Calculated properties

With r2SCAN-D4//ωB97X-D3(BJ), we obtain for O-atom loss on electron ionization of gaseous PtOF2 (products: PtF2⁺ + O + 2 e⁻) (remark: not checked against measurements) a thermochemical threshold energy at 0 K of 14.26 eV.
With HSE06-D3(BJ)//r2SCAN+rVV10, we obtain for the reaction N-H* + MoCl5 → N-MoCl4* + HCl at a full inhibitor layer of butylamine (bound by BuNH2 → C4H11N*; 1.7 per nm²) on amorphous Si3N4 with 4.3 NH2 and 4.3 NH per nm² (1.16 nm² cell) (remark: not checked against measurements; its edge-sharing tetrahedra may be unusually reactive; one patch of a glass that a learned potential made; the slab has a lower form) a reaction energy (from the separated reactants to the adsorbed products) of -1.99 eV.
With HSE06 at r2SCAN's lattice, we obtain for a boron interstitial defect (B_i) in quartz (SiO2) (P3_221, no. 154) (charge +1, C1 symmetry, local vibrational mode: the 2nd highest of 3) (remark: its lab check passed, but had no case like this; the structure may be metastable in r2SCAN) a harmonic wavenumber of 1358 cm-1.
With TASK, we obtain for a V_O + NH complex near the a-HfO2/a-In2O3 interface (z = 2.4 Å into amorphous In2O3, with z = 0 at interface 1) (remark: one site in one model; the glass itself may hold the carrier; the passivant doesn't stay bonded at the defect; includes a wider rearrangement of the stack; its depth differs with its charge; the same calculation in HSE06 missed its lab check) a transition level above valence band of amorphous In2O3 (+4/+3) of 0.67 eV, a transition level above valence band of amorphous In2O3 (+3/+2) of 0.58 eV and a transition level above valence band of amorphous In2O3 (+2/0) of 1.12 eV.
With r2SCAN+rVV10, we obtain for Pt(MeCp)Me3 adsorbed on bare monoclinic HfO2(-111) (adsorbed without dissociation, 0.76/nm²) a net Bader charge on the adsorbate of 0.04 e and a vacuum level shift on adsorption of -0.82 eV.
Calculations on an O atom (in C3H7O; bonded to C, and to Si of the surface) of reacted acetone (turned into C3H7O (with H from the slab, on Si)) on Si(100)-(2×1), with one H on each dimer atom (coverage 0.85 per nm²) with r2SCAN+rVV10 (remark: other products may be lower) yield a bond length O-C of 1.44 Å, a bond length O-Si (to the surface) of 1.65 Å and a height above the adsorbate-free surface's top heavy atom of 1.6 Å.
Calculations on the gas-phase dissociative ionization e⁻ + AlH2(OtBu) → AlH(OtBu) + H⁺ + 2 e⁻ with CCSD(T)//ωB97X-D3(BJ) (remark: not checked against measurements) yield a thermochemical threshold energy at 0 K of 17.20 eV.
Calculations on wurtzite Al0.67Sc0.33N with B on 12.5% of the cation sites (stress-free, one quasi-random Al26Sc16B6N48 cell, single domain) with LDA (remark: not checked against measurements) yield a piezoelectric constant e33 of 2.86 C/m², a piezoelectric constant e31 of -0.81 C/m², a piezoelectric constant e15 of -0.24 C/m² and a piezoelectric constant e31,f of a clamped film of -3.12 C/m².
Calculations on the etch step *W + *F → WF(g) (the W is an adatom, and takes F from the terrace) on W(110) with 0.9×10¹⁴ cm⁻² F adsorbed on the terrace (A = 1.13 nm² per surface cell) with r2SCAN+rVV10 (remark: not checked against measurements; a higher saddle may lie on the way; a structure isn't fully relaxed; the saddle may be that of another motion) yield a reverse barrier (from the adsorbed products) of 0.31 eV.
Calculations on the gas-phase ion-pair formation e⁻ + SeH(iPr) → SeH⁻ + iPr⁺ + e⁻ with PBE0-D3(BJ)//ωB97X-D3(BJ) (remark: not checked against measurements) yield a thermochemical threshold energy at 0 K of 7.78 eV.
With ωB97M-V/C-PCM//B3LYP-D4, we obtain for the aqueous cleavage of the Ge-F bond of [GeF5-F]²⁻ by OH⁻ (dissociative reaction path, 1 M etchant, 3 added explicit waters) (remark: this method missed its lab check; continuum solvation is poor at so high a charge) a Gibbs energy of the reactant complex relative to the separated reactants (25 °C) of 36.7 kJ/mol, a Gibbs energy of the intermediate relative to the separated reactants (with the bond broken and nothing in its place, 25 °C) of 153.1 kJ/mol and a Gibbs energy of the product complex relative to the separated reactants (25 °C) of 4.8 kJ/mol.
Calculations on the (010) 180° domain wall in orthorhombic Pca21 Hf0.875Zr0.125O2 (tetragonal mode unchanged in sign across the wall, no offset between polar layers, one random occupation of a 216-site cell) with r2SCAN+rVV10 yield a mean bond length of Hf (inside a domain) of 2.144 Å, a mean bond length of Zr (inside a domain) of 2.157 Å, a mean bond length of Hf (at the wall) of 2.160 Å and a mean bond length of Zr (at the wall) of 2.176 Å.
Calculations on the gas-phase dissociative electron attachment e⁻ + c-Si5H10 → H9Si5 (SMILES [SiH]1[SiH2][SiH2][SiH2][SiH2]1) + H⁻ (parent molecule: cyclopentasilane) with r2SCAN-D4//ωB97X-D3(BJ) (remark: not checked against measurements) yield a thermochemical threshold energy at 0 K of 2.78 eV.
With ωB97M-V//ωB97X-D3(BJ), we obtain for gaseous ZrF3(py) (name: trifluoro(pyridine)zirconium) (remark: not checked against measurements) an adiabatic electron affinity (the anion is rearranged) of 1.68 eV.
Calculations on an O atom (bonded to 2 In and 1 Ga; 3.25 Å from the defect) at an O vacancy (charge +2; the missing O was bonded to 3 In and 1 Ga; nearest metals In at 2.2 Å, In at 2.3 Å, Ga at 2.3 Å, In at 2.7 Å and In at 3.4 Å) in a-InGaZnO4 cooled at a rate of 270 × 10¹² K/s with HSE06 on r2SCAN geometries (remark: such values missed their lab check; a learned potential made the glass; the structure isn't a minimum in HSE06; the sign means little, as η is near 1) yield a quadrupole coupling C_Q of ¹⁷O of 3.96 MHz.
Calculations on Mg/Nb co-doped rocksalt GaN with 25% Mg and 12.5% Nb on the cation sites (no applied stress, one SQS realization with cell contents Ga30Mg12Nb6N48) with r2SCAN+rVV10 (remark: not checked against measurements) yield a lattice constant a of 4.280 Å.